DFT results

Formula & Space group & System & Functional & Remark & Result \\
\hline
Ti2CAs & R-3m, No. 166 & (11-20) slab, 4.8 Å thick layer & HSE06 & - & vacuum work function 4.41 eV \\
Fe3Cr3GeAs2 & P-62m, No. 189 & (10-10) slab, 20.4 Å thick layer & GGA-PBEsol & - & net magnetization 0.77 μB/atom \\
rock-salt SrS & - & (110) slab, 10.6 Å thick layer & rVV10 & doubtful: it includes the strain energy of another functional's geometry & surface formation energy 1.03 J/m2 \\
A15 AuNb3 & - & substitutional tungsten on the niobium site (W(Nb)), 1 of 24 replaced & HSE06 & doubtful: the cells may differ in a second way, such as a distortion that only some of them made, so their differences needn't come from the stated change & density of states N(E) averaged over approximately EF ± 0.4 eV 0.940 states/eV per atom \\
SnTe & Pnma, No. 62 & nanosheet, 2 layers thick & r²SCAN+rVV10 & - & cleaving energy 0.53 J/m2 \\
AgScTe2 & R3m, No. 160 & neutral antisite silver on the tellurium sublattice (Ag(Te)) (4-fold site), 28-atom supercell & TASK & - & calculated maximum bandgap in the neighbourhood of the Fermi energy 1.253 eV; calculated electronic gap between occupied and empty levels 0.000 eV \\
NiB2SiO6 & R-3, No. 148 & substitutional bismuth on the nickel site (Bi(Ni)), 1 of 7 replaced & GAM & doubtful: it includes the strain energy of another functional's geometry & substitution energy E_sub -0.43 eV \\
NiNb7Zr & Imm2, No. 44 & - & r²SCAN & - & D_calc 8.344 g/cm^3; mean nearest-neighbour (NN) spacing 2.749 Å; unit-cell edge length a 3.353 Å; b-axis length 9.638 Å; c lattice constant 9.856 Å; average distance between Zr and its 12 nearest neighbours 3.051 Å \\